{"compound": "SnZrS2Se2", "space_group": "Pmn21, no. 31", "system": "atomically thin sheet, 3L", "method": "HSE06+D3(BJ)", "EA [eV]": 5.97}
{"compound": "BSe", "space_group": "Fmm2, no. 42", "system": "atomically thin sheet, 4L", "method": "r2SCAN+D3(BJ)", "EA [eV]": 3.05}
{"compound": "MgCs2Cl4(100)", "space_group": "I4/mmm, no. 139", "system": "10.1 Å slab", "method": "GGA-PBEsol", "EA [eV]": 1.41}
{"compound": "HgAg2SiSe3Te(010)", "space_group": "Cm, no. 8", "system": "4.2 Å slab", "method": "HSE", "EA [eV]": 3.48}
{"compound": "ordered AuBr0.5I0.5", "space_group": "P42cm, no. 101", "system": "atomically thin sheet, 1L nanosheet", "method": "TASK", "remark": "doubtful", "EA [eV]": 2.52}
{"compound": "Ag2CaS2(11-20)", "space_group": "P-3m1, no. 164", "system": "10.3 Å slab", "method": "r2SCAN+SOC", "EA [eV]": 3.57}
{"compound": "AlInSc2N4(110)", "space_group": "P4mm, no. 99", "system": "8.9 Å slab", "method": "GGA-PBEsol", "EA [eV]": 3.03}
{"compound": "CaMgSi2P4", "space_group": "I-4", "system": "(100) surface, 15.8 Å film", "method": "optB88-vdW", "EA [eV]": 4.86}
{"compound": "Cd4HgTe5", "space_group": "I-4m2", "system": "(100) surface, 6.9 Å film", "method": "GGA-PBEsol", "EA [eV]": 3.89}
{"compound": "Hf3S2SeTe3", "system": "neutral selenium antisite on the tellurium site in a sheet, 36-atom simulation cell", "method": "r2SCAN+D3(BJ)", "EA [eV]": 4.68}
{"compound": "ordered Sb2S0.5Te2.5", "system": "atomically thin sheet", "method": "HISS", "remark": "doubtful", "EA [eV]": 4.07}
{"compound": "In2PbF4", "space_group": "I4/mmm", "system": "sheet, 4 layers", "method": "vdW-DF3-opt1", "EA [eV]": 3.59}